Calculated properties

r²SCAN run on Ba2Pd6GeAs (space group R-3m) finished: computed band gap = 0.00 eV
vdW-DF run on Y2CuTe, (010) film, about 11 Å thick (on the ordered crystal's own axes) finished: work function = 3.91 eV
BEEF-vdW run on potassium sodium ruthenium oxide (KNaRu2O6) (space group C2/c) (remark: not the ground state) finished: net moment = 0.20 μB/atom
HSEsol run on Sr-Au-Al compound Sr2Au5Al5 (space group Pmmm), palladium atom occupying a gold lattice site (Pd_{Au}) (next to 6 Al), 1 in every 10 substituted finished: density of states within about 0.4 eV of the Fermi level = 0.331 states/eV per atom
HSE06 run on cesium tin gallium fluoride (CsSnGaF6) (space group P1), neutral hydrogen interstitial defect (H_{i}), 27-atom simulation cell, with respect to the elemental phases (remark: doubtful: it includes the strain energy of another functional's geometry) finished: defect formation energy = 1.79 eV
r2SCAN+SOC run on Ag-Cu compound Ag6Cu (space group R-3), (11-20) face, t_film = 11.2 Å finished: density of states within about 0.2 eV of the Fermi level = 0.294 states/eV per atom
HSE06 run on Ga3In3P2As4 (space group P3m1), neutral gallium vacancy (V_{Ga}) (site 2 of 3), cell size N_atoms = 48 finished: computed gap between filled and empty levels = 0.000 eV
AM05 run on Mg-Zr-Ag compound Mg4ZrAg5 (space group P4/mmm), (101) face, t_film = 12.4 Å (remark: doubtful: it includes the strain energy of another functional's geometry) finished: surface energy = 1.39 J/m2
r²SCAN run on sodium yttrium scandium selenide (Na2YScSe4) (space group P2/m), neutral yttrium vacancy (V_{Y}), cell size N_atoms = 32 finished: mean outward shift of the defect site's first shell of neighbours = -0.044 Å, largest shift of a host atom = 0.151 Å
GGA-PBEsol run on Cs5HBr4 (space group Fmmm), selenium atom occupying a bromine lattice site (Se_{Br}) (site 2 of 2), 1 in every 12 substituted (remark: doubtful) finished: net spin moment of the cell = 1 μB
GGA-PBEsol run on tetragonal calcium dichloride(101) slab, t_film = 6.9 Å finished: electron affinity = 2.26 eV
GGA-PBEsol run on Co-Pd-Cu-Sn compound CoPdCuSn (space group P3m1) finished: density of states within about 0.4 eV of the Fermi level = 1.071 states/eV per atom